Simulation summary

formula; space group; case; method; remark; result
Ti at the coincidence interface of Ru(0001) with two sheets of graphene; -; one solute atom per 0.82 nm², matched at 13:16 surface cells, rotated by 13.9°, graphene strained by -1% and -1%; rev-vdW-DF2; "the same calculation in r2SCAN missed its lab check; an idealized interface, with no sites tried inside the graphene"; free-surface minus interface segregation energy per solute atom (Rice-Wang, negative = embrittling), with the solute on the Ru fracture surface 0.51 eV
amorphous Ga-Zn oxide (Ga:Zn = 1:1); -; "O atom (bonded to 1 Ga and 2 Zn; 2.82 Å from the defect) at an O vacancy holding two H (charge 0; as two H on metals; the missing O was bonded to 2 Ga and 1 Zn; nearest metals Ga at 1.8 Å, Zn at 2.0 Å, Zn at 3.0 Å, Zn at 3.1 Å and Ga at 3.2 Å)"; r²SCAN; "such values missed their lab check; a learned potential made the glass; includes a lasting rearrangement of the glass"; "C_Q(¹⁷O) 4.11 MHz; asymmetry parameter η of the electric field gradient tensor 0.60"
a-InGaZnO (In:Ga:Zn = 1:2:1); -; "In atom (with a share of the trapped electrons; neighbours O at 2.20, 2.31, 2.38 and 2.39 Å; nearest metal Zn at 2.74 Å; 3.99 Å from the defect) at interstitial H (charge -1; as a hydroxyl; nearest metals Zn at 2.5 Å, Ga at 2.5 Å, Ga at 2.6 Å, Zn at 2.9 Å and Ga at 3.1 Å)"; HSE06 on r2SCAN geometries; "such values missed their lab check, which had only other elements; a learned potential made the glass; it may ionize in a larger cell; metals trap two of the electrons, and in HSE06 such forms are almost never as stable as charge +1; includes a lasting rearrangement of the glass; the sign means little, as η is near 1"; "C_Q (e²qQ/h) of ¹¹⁵In -217 MHz; asymmetry parameter η of the electric field gradient tensor 0.97"
Ga-Zn-O in the amorphous phase (Ga:Zn at. ratio 1:5); -; "Zn atom (bonded to 4 O; 3.94 Å from the defect) at an O vacancy holding one H (charge +1; as H on metal; the missing O was bonded to 1 Ga and 3 Zn; nearest metals Zn at 1.7 Å, Zn at 2.1 Å, Zn at 2.2 Å, Ga at 3.0 Å and Zn at 3.4 Å)"; r²SCAN; "such values missed their lab check; a learned potential made the glass"; "zinc-67 quadrupolar coupling C_Q 31.0 MHz; asymmetry parameter η of the electric field gradient tensor 0.24"
a C vacancy near the interface of SiO2 on 4H-SiC(1-100); -; 2.1 Å into the 4H-SiC from interface 2, at a site bonded to 4 Si; HSE; "one site in one model; the defect moves or rebonds away from this site; this method missed its lab check"; "(+1/0) charge transition level above the a-SiO2 VBM 4.71 eV; depth of the (+1/0) defect level below the conduction band edge of amorphous SiO2 2.76 eV"
surface-hydroxylated (0001) α-Al2O3 (areal density of bridging OH = 15.3 nm⁻²); -; "C atom (in a molecule with no bond to the surface; bonded to 3 C and Ru; one of 2 alike) of intact adsorbed Ru(EtCp)2, θ = 0.73 nm⁻²"; PBEsol ΔSCF on r2SCAN+rVV10 geometries; not checked against measurements; core-level C 1s binding-energy shift (relative to C bonded to 3 C and Ru in gaseous Ru(EtCp)2) -0.87 eV
amorphous In-Ga-Zn oxide (In:Ga:Zn = 1:3:6); -; "O atom (bonded to 2 Ga and 1 Zn; 2.81 Å from the defect) at an O vacancy (charge +2; the missing O was bonded to 2 Ga and 2 Zn; nearest metals Zn at 2.1 Å, Ga at 2.5 Å, Zn at 2.5 Å, Ga at 3.3 Å and Ga at 3.3 Å)"; LAK on r2SCAN geometries; "such values missed their lab check; a learned potential made the glass; includes a lasting rearrangement of the glass"; C_Q(¹⁷O) 4.26 MHz
the reaction CH3OH* → CH3O* + H* on Ir(211) precovered with 1.8 CH2CHCH2 per nm²; -; 1.09 nm² cell; rev-vdW-DF2; "this method missed its lab check on clean surfaces' barriers; any barrier to entering the layer is left out"; apparent activation energy relative to the gas-phase reactant -0.31 eV
Ti(0001) clean surface; -; reaction ZnEt2 → ZnEt* + Et* (dissociative adsorption), lateral cell area of 1.19 nm²; transition-state theory on rev-vdW-DF2//r2SCAN+rVV10; "r2SCAN+rVV10 missed its lab check on barriers; its electronic state is in doubt; may bind too weakly, as it quenches the slab's magnetism in r2SCAN+rVV10; r2SCAN+rVV10's magnetism here may be an artefact"; "log10 k (s⁻¹) for barrier crossing from the adsorbed state, 100 °C 6.4; log10 k (s⁻¹) for barrier crossing from the adsorbed state, 200 °C 8.0; log10 k (s⁻¹) for barrier crossing from the adsorbed state, 300 °C 9.1; log10 k (s⁻¹) for barrier crossing from the adsorbed state, 400 °C 9.8"
the aqueous cleavage of the Si-Si bond of Si(SiH3)(OH)2-SiH3 (a cluster model of silicon) by HF; -; 1 further explicit water, etchant at 1 mol/L, associative path; ωB97M-V/SMD//B3LYP-D4; this method missed its lab check; "contribution of the gas-phase electronic energy to Δ‡G at T = 25 °C 124.1 kJ mol⁻¹; contribution of implicit solvation to the free energy of activation at 25 °C -76.6 kJ mol⁻¹; zero-point correction to the Gibbs free energy barrier at 25 °C 0.8 kJ mol⁻¹; thermal enthalpy contribution to ΔG‡ at 25 °C 0.2 kJ mol⁻¹; ΔG‡ − ΔH‡ at 25 °C (entropic term, −TΔS‡) 40.2 kJ mol⁻¹"
adsorbate-free MgO(100); -; one impact of a neutral 25 eV Ar atom, incident along the normal, aimed at a point 0.1 Å from the middle of the widest gap between the top atoms, on a line that passes 1.40 Å from O at the top and 1.45 Å from Mg at the top, slab at 0 K; r2SCAN molecular dynamics; one trajectory, not a mean; "Ar projectile depth at deepest penetration (from the topmost host atom, positive downward) 0.04 Å; r_min(projectile–Mg) over the trajectory 1.80 Å; r_min(projectile–O) over the trajectory 1.89 Å"
ruthenium aluminide; Pm-3m; La_Ru defect; PBEsol on r2SCAN geometries; not checked against measurements; solution energy of La relative to bulk La and bulk Ru 2.88 eV
isolated slab with 6 metal-atom layers built from bulk P21/c Hf0.5Zr0.5O2 in the (001) orientation; -; Hf and Zr in alternate planes, 2×1 cell, bare, doped with 1 N for O and 1 F for O per 53 Å² cell, dopants in the second cation layer at the face with the lower vacuum level before doping; r2SCAN+rVV10; not checked against measurements; "solution energy of N taking up HF and NH3 and giving off H2O 1.845 eV per N; change in vacuum level difference upon doping (initially higher-E_vac face minus initially lower-E_vac face) 0.39 eV"
SiHCl3(ads) → SiCl3(ads) + H(ads) on Si-terminated NiSi2(111), CO-precovered at 7.8 nm⁻²; -; lateral cell area: 1.15 nm²; harmonic transition-state theory on optB88-vdW//rev-vdW-DF2; "the same calculation in rev-vdW-DF2 missed its lab check on clean surfaces' barriers; the layer has a lower arrangement that the search missed; counts from the reactant's rearranged layer; the top may be too high, as its layer is in a higher form than the reactant's; the layer is metastable; only an estimate, as no saddle converged; may be too fast, as any rise to the separated fragments isn't counted"; log10(sr) at 300 °C, with sr the reactive sticking coefficient without blocking by the layer -18.2
In-Zn-O in the amorphous phase (In:Zn at. ratio 1:2); -; O atom (bonded to 2 In and 2 Zn at 1.92 to 2.33 Å), no defects, quench #5; HSE06 on r2SCAN geometries; "such values missed their lab check; a learned potential made the glass"; C_Q(¹⁷O) -2.81 MHz
glassy Ga2O3; -; "Ga atom (with a share of the trapped electrons; neighbours O at 1.90, 1.96 and 1.97 Å; nearest metal Ga at 2.73 Å; 1.25 Å from the defect) at an O vacancy (charge 0; the missing O was bonded to 4 Ga; nearest metals Ga at 1.2 Å, Ga at 1.7 Å, Ga at 2.2 Å, Ga at 2.5 Å and Ga at 3.5 Å)"; r²SCAN; "such values missed their lab check; a learned potential made the glass"; "⁷¹Ga quadrupole coupling constant (C_Q) -16.9 MHz; asymmetry parameter η of the electric field gradient tensor 0.68"
tin; I41/amd; β-tin type, [100] shear on (010), remaining stresses relaxed to zero; r²SCAN; this method missed its lab check; "τ_ideal (true shear stress, first peak) 3.20 GPa; theoretical strength as a fraction of the shear modulus (τth/μ) 0.105"
adsorbed Rh monomer at a type-B step (triangular microfacet) on Zn(0001); -; -; transition-state theory on PBEsol; "the same calculation in r2SCAN+rVV10 missed its lab check on barriers; probably depends on the cell's size; the prefactor is assumed, and may be tenfold off"; "single-path rate of terrace migration by hopping at 25 °C 0.00077 s⁻¹; single-path rate of terrace migration by hopping at 100 °C 1.5 s⁻¹; single-path rate of terrace migration by hopping at 250 °C 9400 s⁻¹; single-path rate of terrace migration by hopping at 400 °C 1.3e+06 s⁻¹"
As substituting for Ga near the interface between Al2O3 and As-terminated GaAs(001); -; 2.5 Å deep in GaAs at the lower interface 2, As-terminated GaAs(001)/Al2O3, 4 As neighbours; HISS; "one site in one model; a metastable level in HSE06; the same calculation in HSE06 missed its lab check"; "Fermi level position above the GaAs VBM where the stable charge state changes between +2 and +1 0.27 eV; Fermi level position above the GaAs VBM where the stable charge state changes between +1 and 0 0.36 eV"
hydroxylated (111)-oriented slab of bixbyite In2O3 with 3.4 bridged OH groups per nm²; -; "O atom (in C2H3O2; bonded to C, and to In of the surface; one of 2 alike) of the adsorbed product of the step OH* + AcOH → OAc* + H2O, θ = 0.56 nm⁻²"; r2SCAN ΔSCF on r2SCAN+rVV10 geometries; "not checked against measurements; the product may have lower forms"; "chemical shift ΔEb of the oxygen 1s binding energy relative to oxygen bonded to carbon in AcOH vapour -2.04 eV; O 1s binding-energy shift excluding final-state relaxation, relative to O bound to C in gaseous AcOH -0.19 eV; final-state relaxation contribution to the O 1s chemical shift from oxygen bonded to carbon in the free AcOH molecule -1.85 eV"
elementary step HI_ad → H_ad + I_ad on the Rh(111) surface in the presence of 9.9 coadsorbed CO per nm²; -; lateral cell area: 1.01 nm²; optB88-vdW//rev-vdW-DF2; "the same calculation in rev-vdW-DF2 missed its lab check on clean surfaces' barriers; any barrier to entering the layer is left out"; apparent activation energy relative to the gas-phase reactant 0.00 eV
indium phosphide; -; Mo_In defect, spin magnetic moments of 2 and 1 μB in charge states +1 and 0, respectively; HISS; -; "total mass-weighted distortion ΔQ (+1/0) 1.40 amu^½ Å; maximum atomic displacement between charge states +1 and 0 0.04 Å"
chromium disilicide; P6222; C40-type structure, tensile axis [2-1-10], uniaxial stress state; r²SCAN; -; "strain energy at 1% tensile strain 1.5 meV atom⁻¹; strain energy at 2.5% tensile strain 8.9 meV atom⁻¹; strain energy at 5% tensile strain 33.1 meV atom⁻¹; strain energy at 7.5% tensile strain 69.5 meV atom⁻¹; strain energy at 10% tensile strain 115.2 meV atom⁻¹; strain energy at 12.5% tensile strain 167.9 meV atom⁻¹"
the gas-phase ligand exchange Mo(N(CH3)2)4 + AlCl3 → Mo(N(CH3)2)3Cl + Al(N(CH3)2)Cl2; -; -; r2SCAN-D4//ωB97X-D3(BJ); not checked against measurements; enthalpy change from reactants to products at 298 K -13.9 kJ mol⁻¹
4H-SiC; P63mc; Zn on Si's site, on the hexagonal site of Si, net spin 2 μB at charge 0 and 1 μB at charge -1, in a metastable form at charge 0 and -1; r²SCAN; "the spin is unsure; such energies were too low in their lab check"; "vertical emission energy for radiative capture of an electron by the defect in charge state 0 1.91 eV; vertical excitation energy from the defect level to the CBM, initial charge state -1 2.31 eV; vertical luminescence energy for valence-band hole capture, initial defect charge -1 0.29 eV; optical ionization energy (vertical) for hole detrapping from charge 0 0.69 eV"
Al3Ni2; P-3m1; vacancy-mediated migration of Sb, substituting for Al, as a complex with a vacant Al site; PBEsol on r2SCAN geometries; "not checked against measurements; the host rearranges differently round the pair and the lone vacancy; in the lowest pair an atom of Ni has filled the Al vacancy and left its own site empty"; solute–vacancy binding energy (positive = attractive) 0.89 eV
interstitial F in amorphous In-Ga-Zn oxide (In:Ga:Zn = 4:1:1); -; -; HSE; "a learned potential made the glass; not checked against measurements; a lower hop is often missed; one hop doesn't show how mobile it is"; site-to-site standard deviation of the lowest single-hop migration barrier of F in charge state -1 0.45 eV
gas-phase ligand-exchange reaction NiCl2 + Zn(C2H5)2 → Ni(C2H5)Cl + Zn(C2H5)Cl; -; -; CCSD(T)//ωB97X-D3(BJ); "not checked against measurements; a large T1 diagnostic"; enthalpy change from reactants to products at 298 K -71.3 kJ mol⁻¹
cubic yttrium oxide; -; Si_Y defect, Y site surrounded by 6 O atoms averaging 2.28 Å away, m_tot(q = -1) = 0 μB, m_tot(q = -2) = 1 μB, q = -2 not in its ground-state configuration; DD-r2SCAN; "it has rearranged away from the named sites; the host also self-traps holes; such values missed their lab check"; vertical luminescence energy for valence-band hole capture, initial defect charge -2 5.00 eV
amorphous SiO2 slab carrying 4.1 F atoms per nm² of surface; -; etch step (*O)3SiF + HCl(g) → (*O)2SiClF + *OH (HCl breaking the Si-O back bond), Si center, neighbors before reaction F (1.56 Å), O (1.61 Å), O (1.62 Å) and O (1.64 Å), scission of the 1.64 Å bond, 1.45 nm² cell; r2SCAN+rVV10; "one patch of a glass that a learned potential made; one site of one small amorphous model; the surface is metastable, as it has a lower form; charges from the smooth valence density"; "net Bader charge on the O atom involved in the reaction at the transition state -1.56 e; net Bader charge on the Si atom involved in the reaction at the transition state 3.22 e; net Bader charge on the Cl atom involved in the reaction at the transition state -0.66 e; net Bader charge on the H atom involved in the reaction at the transition state 0.63 e"
the reaction Si2H6* → SiH3SiH2* + H* on Ni/Si-terminated NiSi(111) precovered with 1.9 (Cp) per nm²; -; 1.54 nm² cell; RPBE//rev-vdW-DF2; "getting through the layer probably has a higher barrier; it binds differently on the clean surface; the clean surface's cell may differ in width; the clean surface's value is doubtful"; transition-state destabilization relative to the clean surface, both energies referenced to the gas (positive = less stable) 0.16 eV
gas-phase dissociation MnEt(CO)4 → MnEt(CO)3 + CO; -; -; B2GP-PLYP-D3(BJ)//ωB97X-D3(BJ); not checked against measurements; 0 K bond dissociation energy 1.79 eV